DFT results

crystal & case & method & remark & mean static electronic polarizability [Å³] \\
\hline
gaseous Zn(dmp)2 & name: bis(3-dimethylaminopropyl)zinc & ωB97M-V without VV10//ωB97X-D3(BJ) & not checked against measurements & 24.4 \\
gaseous YCl2(NiPr2) & name: dichloro(diisopropylamido)yttrium & ωB97M-V without VV10//ωB97X-D3(BJ) & not checked against measurements & 22.0 \\
gaseous ScCl2(NiPr2) & name: dichloro(diisopropylamido)scandium & ωB97M-V without VV10//ωB97X-D3(BJ) & not checked against measurements & 21.4 \\
gaseous AsH(OiPr)2 & name: diisopropoxyarsine & ωB97M-V without VV10//ωB97X-D3(BJ) & not checked against measurements & 17.2 \\